crystal & space group & case & theory & remark & result & experiment \\
\hline
Hf₃C₂O₂ & R-3m & - & r2SCAN & - & magnetic moment 0.00 μB per atom & - \\
KCu₃S₂ & R-3m & - & r2SCAN & - & density 4.23 g/cm³; energy above competing phases 56 meV/atom; cohesive energy 3.61 eV/atom & KCu3S2 (CsAg3S2 type, C2/m): density = 4.46 g/cm³ (X-ray density, X-ray diffraction) \\
anti-NiAs-type rhodium monoboride & - & - & r2SCAN & - & volume 10.1 Å³ per atom & - \\
TiSn₆O₈ & F-43m & - & r2SCAN & - & shear modulus 17 GPa; Young's modulus 44 GPa & - \\
V₄Au₂C₃ & P-6m2 & - & r2SCAN & - & magnetic moment 0.00 μB per atom & - \\
(331) Mg₂Pd₆B surface & Fm-3m & - & r2SCAN & - & surface energy 1.67 J/m² & - \\
Cu2CdGeSe3S & Cm & (001) surface & r2SCAN+rVV10 & - & semilocal electron affinity 4.54 eV; semilocal ionisation energy 4.86 eV & - \\
TiTaC & F-43m & - & r2SCAN & - & volume 13.5 Å³ per atom & - \\
GaAl6Sb7 & P63 & interstitial H & the study of a defect in HSE06 (with r2SCAN+rVV10's lattice and size correction) & - & defect's donor level by HSE06, below the conduction-band bottom 0.96 eV; defect's acceptor level by HSE06, above the valence-band top 0.53 eV; defect's deepest level by HSE06, from the nearer band edge 0.53 eV; formation energy of interstitial H⁺ at the valence-band top, from H2 gas, by HSE06 1.51 eV & - \\
OsAsP & Pmn2₁ & - & r2SCAN & - & volume 15.9 Å³ per atom & - \\
(0001) Rb₂Si₄O₉ surface & P6₃/m & - & r2SCAN & - & surface energy 1.22 J/m² & - \\
Rh2InSb & Fm-3m & - & r2SCAN & - & bulk modulus 160 GPa & - \\
SrCaLaIn5As6 & P3m1 & (11-20) surface & r2SCAN & - & adsorption energy of whole NH3 in r2SCAN -1.09 eV & - \\
(230) Ag₂CdSnSe₄ surface & Pc & - & r2SCAN+rVV10 & - & surface energy 0.41 J/m² & - \\
CdHfTa₂O₈ & C2/c & - & HSE06 & without LO-TO splitting & highest zone-center phonon 864 cm⁻¹ & - \\
BaSr₃Be₄F₁₆ & P-4 & - & r2SCAN & - & formation energy -3.90 eV per atom & - \\